Within LAK on r²SCAN geometries, an O atom (bonded to 1 Ga and 3 Zn; 3.95 Å from the defect) at an O vacancy (charge 0; the missing O was bonded to 1 In, 1 Ga and 1 Zn; nearest metals Ga at 1.5 Å, Zn at 1.7 Å, In at 2.1 Å, Ga at 2.8 Å and Ga at 3.3 Å) in low-density a-InGaZnO₄ (ρ = 5.53 g/cm³) (remark: such values missed their lab check; a learned potential made the glass) is found to have a ¹⁷O C_Q of -3.88 MHz.